First-principles data

Task: estimate the PBEsol result for randomly located cobalt vacancy defects (V_Co) in Co₂Si (Pnma) (3.1 per 100 lattice sites, or 5% of the Co sites, begun with parallel moments).
Answer: typical distance from Si to the nearest Si 3.00 Å, typical distance from Si to the nearest Co 2.25 Å and typical distance from Co to the nearest Co 2.45 Å